Calculated properties

When ordered YTe0.5S0.5 (P63/mmc) is calculated with HSE06 hybrid DFT, the energy of formation is -1.93 eV per atom.
We ran MACE-MPA-0 (machine-learned potential) on Ni4Cu5In3 (P3m1) and found that its volume is 13.7 Å³ per atom.
We ran PET-MAD-S 1.6 (machine-learned potential) on CsMg2Hg2As3 (Pmmm) and found that its bulk modulus is 30 GPa.
When MnCu4Al5 (P4/mmm) is calculated with rSCAN, the density of states within about 0.2 eV of the Fermi level is 0.271 states/eV per atom and the largest spin moment on one atom is 2.568 μB.
We ran PET-OMat-S (machine-learned potential) on rock-salt CsH (Fm-3m) and found that its longitudinal speed of sound in a polycrystal is 2.370 km/s, its transverse speed of sound in a polycrystal is 1.442 km/s and its elastic Debye temperature is 147.2 K.
We ran HSE06 hybrid DFT on ordered RbCuS0.5Te0.5 (Amm2) and found that its energy of formation is -0.79 eV per atom.
We ran rVV10 on NbPtSSe3 (P3m1) and found that its energy of formation is -0.61 eV per atom.
When ordered Al0.25Ga0.75Te0.75Se0.25 (Cm) is calculated with HSE06+D3, the lattice constant a is 6.917 Å, the lattice constant b is 3.993 Å, the lattice constant c is 17.09 Å, the density is 4.910 g/cm³, the mean distance to the nearest neighbour is 2.538 Å and the β of the conventional cell is 90.00 °.